When the Mössbauer signal from 155Gd nuclei in Gd₂GeO₄(CO₃) (P1̄) is calculated with r²SCAN, the mean isomer shift against a source in SmPd3 is 0.58 mm/s.
When CuCo(PO4)2 (P21/m) is calculated with r2SCAN+U, the volume is 12 Å³/atom.
We ran r2SCAN+rVV10 shifted to the HSE06 gap on Cs₅CoO₂Te (P4/mmm) and found that its refractive index at long wavelengths is 1.93, its electronic permittivity is 3.74, its refractive index at 589 nm is 2.28, its birefringence at long wavelengths is 0.066, its birefringence at 589 nm is 0.439 and its onset of direct absorption at 1 per μm is 1.94 eV.
We ran r²SCAN on ScCoAl₂ (Cmcm) and found that its colour CIELAB (L*) is 79, its colour CIELAB (a*) is -2, its colour CIELAB (b*) is -1 and its colour CIELAB (C*) is 2.
When La₅Au₂ (C2/c) is calculated with r²SCAN, the mean Bader basin volume (La) is 31.2 Å³ and the mean Bader basin volume (Au) is 37.5 Å³.
We ran r²SCAN on Zr₂Rh₅Pt (Pbam) and found that its mean Bader basin volume (Zr) is 11.6 Å³, its mean Bader basin volume (Rh) is 16.2 Å³ and its mean Bader basin volume (Pt) is 18.4 Å³.
When Zr₃TaTe₈ (R3̄m) is calculated with r2SCAN+rVV10, the electrons per atom (filled shells, Zr 4d) is 2.9, the electrons per atom (filled shells, Ta 5d) is 3.9, the band centre from the Fermi level (filled shells, Ta 5d) is -2.96 eV, the electrons per atom (filled shells, Te 5s) is 1.8, the band centre from the Fermi level (filled shells, Te 5s) is -11.26 eV and the electrons per atom (filled shells, Te 5p) is 4.3.
We ran HSE on silicon(IV) sulfide (P2₁/c) and found that its theoretical least direct gap is 4.29 eV and its theoretical band gap with spin-orbit coupling is 4.08 eV.
We ran r²SCAN on SrCuScTeS₂ (Cmcm) and found that its volume is 24 Å³/atom.
We ran r²SCAN on BaIn2Sn (P21/m) and found that its states at Fermi level with spin-orbit coupling is 0.36 per eV per atom.
When PtZnSi (Pnma) is calculated with r²SCAN, the states at Fermi level with spin-orbit coupling is 0.29 per eV per atom and the cohesive energy with spin-orbit coupling is 4.27 eV/atom.
When TiZnSn (Amm2) is calculated with r²SCAN, the states at Fermi level with spin-orbit coupling is 0.44 per eV per atom.